compound, symmetry, theory, bulk modulus [GPa], experimental value
Na3BP2O8, C2/c, r2SCAN meta-GGA, 59, -
SrCu2Ni2F12, Pn-3, r2SCAN+U, 46, -
orthorhombic CuLuO₃, Pna2₁, r2SCAN+U, 162, -
tetragonal Al₂O₃, P4/m, r2SCAN meta-GGA, 138, "Al2O3 (phase not stated): bulk modulus 250.5 GPa (isothermal, ultrasonic)"